Within DD-r2SCAN, the calcium–vacancy complex (Ca_Ga–V_Ga) in beta-Ga2O3 (Ga sites with 4 O ligands, mean bond length 1.84 Å, and 6 O ligands, mean bond length 2.00 Å, net spin moment 2 μB when the charge is 0 and 1 μB when it is -1) (remark: the same atoms are lower as another defect; the host also self-traps holes; such barriers missed their lab check, and real ones can be far lower) is found to have a Marcus capture barrier (hole capture at charge -1) of 0.25 eV.
Within DD-r2SCAN, the carbon–hydrogen complex (C_O–H_i) in alpha-Al2O3 (net spin moment: 1 μB for charge 0, 0 μB for charge -1) (remark: such barriers missed their lab check, and real ones can be far lower) is found to have a Marcus capture barrier (electron capture at charge 0) of 2.03 eV and a Marcus capture barrier (hole capture at charge -1) of 1.46 eV.
An oxygen interstitial (O_i) in ordered Hf0.5Zr0.5O2 [Pc, No. 7] (net spin moment: 0 μB for charge 0, 1 μB for charge -1) was studied in DD-r2SCAN (remark: a lower electronic state was found; one charge is never the lowest (negative U); the host also self-traps holes; from an extrapolated curve; such barriers missed their lab check, and real ones can be far lower), where its Marcus capture barrier (hole capture at charge -1) equals 0.01 eV.
The oxygen–hydrogen complex (O_C–H_i) in 4H-SiC [P6_3mc, No. 186] (C site with quasi-cubic stacking, spin magnetic moments of 0 μB in the +1 charge state and 1 μB in the 0 charge state, with the +1 state in a metastable atomic configuration) was studied in DD-r2SCAN (remark: the carrier changes its orbital on the way; such barriers missed their lab check, and real ones can be far lower), where its Marcus capture barrier (electron capture at charge +1) equals 0.00 eV.
The arsenic–tellurium complex (As_Si–Te_Si) in Si (net spin moment: 1 μB for charge +2, 0 μB for charge +1) was studied in HSE06 (remark: it has rearranged away from the named sites; the pair isn't bound at some charges; other motions may carry the capture; one vibration describes it poorly; such barriers missed their lab check, and real ones can be far lower), where its Marcus capture barrier (electron capture at charge +2) equals 0.34 eV.
The lutetium–vacancy complex (Lu_Hf–V_O) in monoclinic HfO2 [P2_1/c, No. 14] (O site with 3 Hf ligands, mean bond length 2.08 Å, net spin moment 0 μB when the charge is -1 and 1 μB when it is -2) was studied in r2SCAN (remark: the pair isn't bound at some charges; one charge would lose its carrier to a band; from an extrapolated curve; such barriers missed their lab check, and real ones can be far lower), where its Marcus capture barrier (electron capture at charge -1) equals 0.25 eV.
The vacancy–fluorine complex (V_In–F_i) in bixbyite In2O3 (In site with 6 O ligands, mean bond length 2.19 Å, net spin moment 2 μB when the charge is 0 and 1 μB when it is -1) was studied in r2SCAN (remark: the same atoms are lower as another defect; one charge is never the lowest (negative U); from an extrapolated curve; such barriers missed their lab check, and real ones can be far lower), where its Marcus capture barrier (electron capture at charge 0) equals 0.14 eV.
Within HISS, the fluorine–vacancy complex (F_O–V_O) in alpha-quartz SiO2 [P3_221, No. 154] (N↑ − N↓ equivalent to 1 μB at q = +2 and 0 μB at q = +1, higher-lying local minimum at q = +2) (remark: one charge is never the lowest (negative U); the pair isn't bound at some charges; from an extrapolated curve; such barriers missed their lab check, and real ones can be far lower) is found to have a Marcus capture barrier (hole capture at charge +1) of 0.36 eV.
A technetium substitutional on magnesium (Tc_Mg) in magnesium oxide MgO (net spin moment: 3 μB for charge +2, 2 μB for charge +1) was studied in r2SCAN (remark: such barriers missed their lab check, and real ones can be far lower), where its Marcus capture barrier (electron capture at charge +2) equals 1.10 eV, its classical capture barrier from the configuration-coordinate curves (hole capture at charge +1) equals 0.35 eV and its Marcus capture barrier (hole capture at charge +1) equals 0.33 eV.
Within DD-r2SCAN, a vacancy of W in 2H-WSe2 [P63/mmc] (net spin 2 μB at charge 0 and 3 μB at charge -1, in a metastable form at charge 0) (remark: the spin is unsure; the carrier changes its orbital on the way; such barriers missed their lab check, and real ones can be far lower) is found to have a Marcus capture barrier (hole capture at charge -1) of 0.36 eV.
A vacancy of O in rutile TiO2 [P42/mnm] (net spin 0 μB at charge +2 and 1 μB at charge +1) was studied in DD-r2SCAN (remark: depends on the cell's size; the host also self-traps holes; from an extrapolated curve; such barriers missed their lab check, and real ones can be far lower), where its Marcus capture barrier (hole capture at charge +1) equals 1.70 eV.
Within HISS, Ir on Ga's site in zinc-blende GaP [F-43m] (net spin 1 μB at charge +1 and 0 μB at charge 0) (remark: the spin is unsure; a lower electronic state was found; other motions may carry the capture; such barriers missed their lab check, and real ones can be far lower) is found to have a Marcus capture barrier (electron capture at charge +1) of 2.13 eV.
Within DD-r2SCAN, a palladium substitutional on zirconium (Pd_Zr) in baddeleyite (ZrO2) (N↑ − N↓ equivalent to 1 μB at q = -1 and 0 μB at q = -2, higher-lying local minimum at q = -1) (remark: the carrier changes its orbital on the way; such barriers missed their lab check, and real ones can be far lower) is found to have a Marcus capture barrier (electron capture at charge -1) of 1.28 eV.
A manganese substitutional on hafnium (Mn_Hf) in hafnon (HfSiO4) (net spin moment: 4 μB for charge -1, 5 μB for charge -2) was studied in r2SCAN (remark: such barriers missed their lab check, and real ones can be far lower), where its Marcus capture barrier (electron capture at charge -1) equals 1.13 eV, its classical capture barrier from the configuration-coordinate curves (hole capture at charge -2) equals 0.83 eV and its Marcus capture barrier (hole capture at charge -2) equals 0.41 eV.
A nitrogen substitutional on oxygen (N_O) in A-La2O3 (N↑ − N↓ equivalent to 0 μB at q = +7 and 1 μB at q = +6, higher-lying local minimum at q = +7) was studied in r2SCAN (remark: it has rearranged away from the named sites; one charge is never the lowest (negative U); an unsure charge correction; one charge would lose its carrier to a band; the host also self-traps holes; from an extrapolated curve; such barriers missed their lab check, and real ones can be far lower), where its Marcus capture barrier (hole capture at charge +6) equals 0.74 eV.
Sb on Y's site in cubic Y2O3 [Ia-3] (on the Y site with 6 O neighbours at a mean 2.28 Å, net spin 0 μB at charge -2 and 1 μB at charge -3) was studied in HISS (remark: it has rearranged away from the named sites; one charge is never the lowest (negative U); one vibration describes it poorly; the host also self-traps holes; from an extrapolated curve; such barriers missed their lab check, and real ones can be far lower), where its Marcus capture barrier (hole capture at charge -3) equals 2.03 eV.